DFT results

Si2N2O, N primary knock-on atom (PKA), single 17.2 eV recoil event, 200-atom sinoite supercell with a > b > c at 0 K, struck atom 3-fold coordinated by Si, momentum along [0.34 0.45 -1], at 51° to the direction of a bonded atom, initial line of flight passing 1.3 Å from the Si atom 1.1 Å ahead / HSE06 on r²SCAN geometries (remark: not checked against measurements) / excess potential energy ΔE_pot over the pristine lattice at the trajectory's highest-energy snapshot: 15.20 eV
Si3N4, N primary knock-on atom (PKA), β phase of Si3N4, site on a 3-fold axis coordinated by 3 Si, 182 atoms, T = 0 K, one 17.2 eV recoil event about 3° from the direction opposite one bonded neighbor, at 58° to a bond vector from the site and 92° to the c-axis, aimed 1.2 Å wide of the N atom 2.5 Å ahead / PBEsol on r²SCAN geometries (remark: not checked against measurements) / excess potential energy ΔE_pot over the pristine lattice at the trajectory's highest-energy snapshot: 13.53 eV
AlN (No. 186), N primary knock-on atom (PKA), one trajectory in a 192-atom wurtzite supercell at 0 K, primary knock-on atom bound to 4 Al and given 74 eV of kinetic energy, impulse approx. 3° from [0001] and 69° from aiming at a bonded neighbour, launch line offset 0.2 Å from the Al atom 3.1 Å ahead / PBEsol on r²SCAN geometries (remark: not checked against measurements) / excess potential energy ΔE_pot over the pristine lattice at the trajectory's highest-energy snapshot: 50.48 eV
SiC (No. 186), Si primary knock-on atom (PKA), single 22.6 eV recoil event, 4H structure, one of the nonequivalent lattice sites, 4-fold coordinated by C, 192-atom simulation cell, T = 0 K, initial velocity ~3° from directly toward a bonded atom, at 3° to a nearest-neighbor direction and 109° to the c-axis, aimed 0.1 Å wide of the C atom 1.9 Å ahead / r²SCAN molecular dynamics / potential energy relative to the perfect crystal at 37.84 fs: 17.95 eV / potential energy relative to the perfect crystal at 55.08 fs: 17.50 eV / potential energy relative to the perfect crystal at 83.94 fs: 16.76 eV / potential energy relative to the perfect crystal at 124.76 fs: 15.46 eV / potential energy relative to the perfect crystal at 186.19 fs: 14.65 eV / potential energy relative to the perfect crystal at 276.23 fs: 12.81 eV